Compound; Symmetry; Theory; Remark; Formation enthalpy [eV/atom]; expt.
NbSnS2Se2; P3m1; r2SCAN; doubtful: it includes the strain energy of another functional's geometry; -0.72; -
Sc2SeTe2; Cm; LDA; doubtful: it includes the strain energy of another functional's geometry; -1.28; -
GaY2BN4; Pm; PET-OMat-S (machine-learned potential); -; -1.00; -
SrAl2TiO6; R32; r2SCAN; doubtful: it includes the strain energy of another functional's geometry; -3.11; -
monoclinic disodium carbonate; -; PBEsol; doubtful: it includes the strain energy of another functional's geometry; -1.78; formation enthalpy = -1131 kJ/mol, or -1.954 eV/atom (298 K)
Ti8CN7; Cmmm; PET-OMat-S (machine-learned potential); -; -1.68; -
double perovskite Ba2ScTaO6; Fm-3m; PBE; -; -3.19; -
Hg2SeTe; R-3m; r2SCAN; doubtful: it includes the strain energy of another functional's geometry; -0.05; -
Fe2CoNiB4; Pm; MACE-MPA-0 (machine-learned potential); -; -0.32; -
Sr2GaSbO6; Fm-3m; PBEsol; -; -2.34; -
NbZr2GeO8; P-4m2; PBE; -; -2.62; -
CoNiSi2; Pmc21; SevenNet-0 (machine-learned potential); -; -0.56; -
HfSn3O8; Immm; SevenNet-l3i5+D3(BJ) (machine-learned potential); -; -2.21; -
Zr2BiAs3S12; Pm; r²SCAN+rVV10; doubtful: it includes the strain energy of another functional's geometry; -0.56; -
FePtNi; I4mm; PBEsol; doubtful: it includes the strain energy of another functional's geometry; -0.06; -
CoPdSi4; I4_1/amd; MACE-MPA-0 (machine-learned potential); -; -0.33; -
BaCuNiSb2; I-4m2; PBEsol; doubtful: it includes the strain energy of another functional's geometry; -0.48; -
Ga8SnGeO16; P-1; SCAN; doubtful: it includes the strain energy of another functional's geometry; -2.04; -
Cr2PCl; R3m; RPBE; doubtful: it includes the strain energy of another functional's geometry; -0.02; -
HfZr; Pm-3m; PBE; -; 0.14; -
ZrTaTi2Si4; Pmm2; r2SCAN; doubtful: it includes the strain energy of another functional's geometry; -0.43; -
NaBiRu2O6; P4/mmm; PBE; -; -1.02; -
ZrSSe; P3m1; PBE+D3(BJ); -; -1.49; -
Sr2ZrTiO6; I4/m; r2SCAN; doubtful: it includes the strain energy of another functional's geometry; -3.55; -
MnNBr; P-6m2; LDA; not the ground state; -0.12; -
Cr2AlGaO6; R3; LDA; "not the ground state; doubtful: it includes the strain energy of another functional's geometry"; -2.43; -
InSc2Al3N6; Amm2; PET-OMAD-S+D3(BJ) (machine-learned potential); -; -1.32; -
SnSiC2; P3m1; RPBE; doubtful: it includes the strain energy of another functional's geometry; 0.46; -
PbSnGe2; P-4m2; r2SCAN; doubtful: it includes the strain energy of another functional's geometry; 0.15; -
Ge3N4 (trigermanium tetranitride); I-43d; LDA; -; -0.39; Ge3N4 (phase not stated): formation enthalpy = -15.1 kcal/mol (298 K)
SnGe2O6; C222; PW91; doubtful: it includes the strain energy of another functional's geometry; -1.41; -
Fe4PbSi3; R3; PBEsol; doubtful: it includes the strain energy of another functional's geometry; -0.11; -